{"formula": "Y2ScInN4", "sg": "C2/m, no. 12", "case": "ε_[001] = -1.2%, uniaxial", "xc": "LDA", "computed min. direct gap [eV]": 1.300}
{"formula": "BiSbSe3", "case": "freestanding sheet, uniaxially strained by +2% along a shortest lattice vector", "xc": "GGA-PBEsol", "energy relative to the unstrained structure [meV/atom]": 2.072, "uniaxial stress (tension positive) [N/m]": 1.242}
{"formula": "RuC2", "sg": "Pmmn, no. 59", "xc": "PET-OMAD-S (machine-learned potential)", "formation energy per atom [eV per atom]": 0.51}
{"formula": "IrNiSi2", "sg": "Pmc21, no. 26", "xc": "PW91", "N(E) within ~0.2 eV of E_F [states/eV per atom]": 0.340}
{"formula": "germanium monosulfide", "case": "freestanding sheet", "xc": "WC", "ionization potential (IP) [eV]": 4.61}
{"formula": "ZrO2", "sg": "P42/nmc", "xc": "LDA", "CBM effective mass [m₀]": 0.75}
{"formula": "Pb3ZrSn2O9", "sg": "P4/mmm, no. 123", "xc": "LDA", "CBM effective mass [m₀]": 0.35}
{"formula": "Hf2WMoN4", "sg": "C2/m, no. 12", "xc": "r²SCAN", "atomic volume [Å³/atom]": 10.9}